Within DFT-PBEsol, BeMg3S4 (No. 215) is found to have a conduction-band effective mass of 0.27 mₑ.
RbZnCO3F (No. 187) was studied in r2SCAN+D3(BJ), where its conduction-band effective mass equals 0.41 mₑ.